Computed values

[ωB97M-V/C-PCM//B3LYP-D4] Si–N bond-breaking reaction between HCl and Si(NH2)2F-NHSiH3 (silicon nitride in the cluster approximation) under aqueous conditions, explicit solvation by 3 extra waters, 1 molar etchant in preassociated form, associative channel (remark: this method missed its lab check; the change with temperature is unreliable; probably overstates the barrier, as another protonated group would leave first; another of the molecules may react from a side branch more easily; ωB97M-V's Si-N barriers are far below those from measured etch rates): per-bond log10 TST rate (rate in s⁻¹) for 1 M preassociated etchant at T = 80 °C = 1.7
[r²SCAN] interstitial O near the interface of amorphous HfO2 on amorphous InGaZnO4, 1.6 Å into the amorphous InGaZnO4 from interface 1, bonded to 1 In + 1 O + 1 Zn at charge 0, bonded to 1 Hf + 1 In + 1 Zn at charge -2 (remark: one site in one model; a metastable level in HSE06; the glass itself may hold the carrier; the same calculation in HSE06 missed its lab check): trap energy ET − EV for the 0/-1 transition, with respect to the a-InGaZnO4 valence band = 1.37 eV